Computed values

Within PET-OMat-S+D3(BJ) (machine-learned potential), Cs2PdH2 (space group Pnnm) (remark: without LO-TO splitting) is found to have an ω_max(Γ) of 1709 cm⁻¹.
Within Stillinger-Weber (force field), Cd3ZnS2Te2 (space group P3m1) (remark: without LO-TO splitting) is found to have an ω_max(Γ) of 409 cm⁻¹.
Y8Ag2Ga (space group C2/m) was studied in MACE-MPA-0 (machine-learned potential) (remark: without LO-TO splitting), where its ω_max(Γ) equals 154 cm⁻¹.
Within PBEsol, Na2CdTiO4 (space group I-4) (remark: without LO-TO splitting) is found to have an ω_max(Γ) of 732 cm⁻¹.
Within PBEsol, ordered Sr0.5Ca2.5Zn2 (space group P4/mmm) (remark: without LO-TO splitting) is found to have an ω_max(Γ) of 180 cm⁻¹.
Within PBEsol, Cu8In (space group I4/mmm) (remark: without LO-TO splitting) is found to have an ω_max(Γ) of 230 cm⁻¹.
Ca2Cu3Ge (space group P6_3/mmc) was studied in PBEsol (remark: without LO-TO splitting), where its ω_max(Γ) equals 225 cm⁻¹.
Within PBEsol, Ba2MgAu6Al (space group R-3m) (remark: without LO-TO splitting) is found to have an ω_max(Γ) of 362 cm⁻¹.
MgAg4Al2 (space group R-3m) was studied in PET-OMat-S (machine-learned potential) (remark: without LO-TO splitting), where its ω_max(Γ) equals 256 cm⁻¹.
Within PBEsol, Pt3Pd7 (space group C2/m) (remark: without LO-TO splitting) is found to have an ω_max(Γ) of 224 cm⁻¹.
SrCaAuAg (space group F-43m) was studied in PBEsol (remark: without LO-TO splitting), where its ω_max(Γ) equals 168 cm⁻¹.
ScHfSn (space group P4/nmm) was studied in PET-OMat-S (machine-learned potential) (remark: without LO-TO splitting), where its ω_max(Γ) equals 200 cm⁻¹.
Within PBEsol, VGe2O6 (space group C2/c) (remark: without LO-TO splitting) is found to have an ω_max(Γ) of 922 cm⁻¹.
Ti5CN4 (space group I4/mmm) was studied in PBEsol (remark: without LO-TO splitting), where its ω_max(Γ) equals 642 cm⁻¹.
Within PBEsol, NiAuZn3 (space group P2_1/m) (remark: without LO-TO splitting) is found to have an ω_max(Γ) of 215 cm⁻¹.
SrHfIr2Al (space group I-4m2) was studied in PBEsol (remark: without LO-TO splitting), where its ω_max(Γ) equals 296 cm⁻¹.
Ti2Ag3 (space group P4/nmm) was studied in SevenNet-0 (machine-learned potential) (remark: without LO-TO splitting), where its ω_max(Γ) equals 223 cm⁻¹.
Within MACE-MPA-0 (machine-learned potential), Fe2PtNi (space group R-3m) (remark: without LO-TO splitting) is found to have an ω_max(Γ) of 242 cm⁻¹.
FeCo5Ni12 (space group Cmmm) was studied in PET-OMat-S (machine-learned potential) (remark: without LO-TO splitting), where its ω_max(Γ) equals 279 cm⁻¹.
Within PET-OMAD-S (machine-learned potential), RhPt8Pd2 (space group C2/m) (remark: without LO-TO splitting) is found to have an ω_max(Γ) of 203 cm⁻¹.
AgAuCuSn (space group P2_1/m) was studied in PBEsol (remark: without LO-TO splitting), where its ω_max(Γ) equals 170 cm⁻¹.
Ni2Ge3O8 (space group C2/m) was studied in rigid-ion Morse (force field) (remark: without LO-TO splitting), where its ω_max(Γ) equals 906 cm⁻¹.
PbSn4S5 (space group I4) was studied in PBEsol (remark: without LO-TO splitting), where its ω_max(Γ) equals 205 cm⁻¹.
Within PET-MAD-S 1.6 (machine-learned potential), FrYO2 (space group P63/mmc) (remark: without LO-TO splitting) is found to have an ω_max(Γ) of 490 cm⁻¹.